Simulation summary

[DFT (LDA)] Al4PtNi in P2/m: calculated band gap = 0.00 eV